Computed values

| Compound | Space group | System | Theory | Remark | ⁹¹Zr quadrupole coupling constant CQ [MHz] |
|---|---|---|---|---|---|
| m-zirconium(IV) oxide | - | vacant oxygen site (VO), charge -1, spin 1/2, on the O site with 4 Zr at a mean 2.21 Å, about C1 symmetry, nucleus: Zr with 6 O at 2.11 to 2.22 Å, 3.31 Å from the atom with the most spin | PBEsol on HSE06 geometries | not checked against measurements | -38.9 |
| ordered Hf0.5Zr0.5O2 | Pc | antimony-on-hafnium substitution (SbHf), polar orthorhombic phase, Hf and Zr in alternate (001) planes, charge -2, spin 1/2, about C1 symmetry, nucleus: Zr with 7 O at 2.08 to 2.29 Å, 3.33 Å from the atom with the most spin | PBEsol on HSE06 geometries | not checked against measurements; this charge is never the stable one; a lower, rearranged state exists | 23.4 |